As measured, unstrained BaSi2 (phase not stated) has a band gap of 1.3 eV (indirect, approximate). HSE06 hybrid DFT predicts that trigonal BaSi2 in P-3m1 (-0.75% biaxial strain in the (10-10) plane) has a theoretical E$_{gap}$ of 0.00 eV. M06-2X gives rhombohedral GaAl$_6$P$_7$ in R3m a theoretical E$_{gap}$ of 4.26 eV.